Task: estimate the GGA-PBE result for Nd$_{2}$Co$_{2}$SiC in Immm, #71.
Answer: shear modulus 37 GPa and Young's modulus 100 GPa

Q: What does r²SCAN give for intermetallic Ni$_{5}$PtAl$_{4}$ in R$\bar{3}$m, #166 (treated as non-magnetic)?
A: The shear modulus is 47 GPa and the Young's modulus is 131 GPa.

Task: estimate the r²SCAN result for full-Heusler ScCo$_{2}$Ge.
Answer: shear modulus 88 GPa and Young's modulus 219 GPa

Task: estimate the r²SCAN result for Ti2W4Ni3B6 in Immm.
Answer: shear modulus 212.4 GPa and Young's modulus 517 GPa

Q: What does r²SCAN give for Re2Be3Si in P63/mmc?
A: The shear modulus is 144 GPa and the Young's modulus is 364 GPa.

Q: What does GGA-PBE give for intermetallic Nb$_{3}$Co$_{2}$Ni$_{4}$Ga$_{3}$ in P$\bar{3}$m1, #164?
A: The shear modulus is 36 GPa and the Young's modulus is 102 GPa.

Q: What does r²SCAN give for the tin tantalum sulfide SnTaS$_{2}$ in P6$_{3}$/mmc, #194?
A: The shear modulus is 34 GPa and the Young's modulus is 88 GPa.

Q: What does r2SCAN+rVV10 give for Rb3Te2S in P-62m?
A: The shear modulus is 7 GPa and the Young's modulus is 18 GPa.

Q: What does r²SCAN give for TaSiAs in P4/nmm, #129?
A: The shear modulus is 109 GPa and the Young's modulus is 269 GPa.

Q: What does r²SCAN give for LiGaSi$_{2}$N$_{4}$ in I$\bar{4}$, #82?
A: The shear modulus is 129.4 GPa and the Young's modulus is 319 GPa.

Q: What does r2SCAN+rVV10 give for intermetallic Cs$_{2}$AgAu in Fm$\bar{3}$m, #225?
A: The shear modulus is 7 GPa and the Young's modulus is 19 GPa.

Q: What does r²SCAN give for the vanadium oxide V$_{7}$O$_{3}$ in C2/m, #12?
A: The shear modulus is 98 GPa and the Young's modulus is 247 GPa.

Q: What does GGA-PBE give for MgMnF6 in Fm-3m?
A: The shear modulus is 38 GPa and the Young's modulus is 98 GPa.

Q: What does r2SCAN+rVV10 give for BiOsS in P21/c?
A: The shear modulus is 92 GPa and the Young's modulus is 229 GPa.

Q: What does r²SCAN give for zirconium silicon selenide (ZrSiSe) in P4/nmm, #129?
A: The shear modulus is 57 GPa and the Young's modulus is 135 GPa.

Q: What does r²SCAN give for cubic perovskite rubidium cadmium trichloride?
A: The shear modulus is 16 GPa and the Young's modulus is 42 GPa.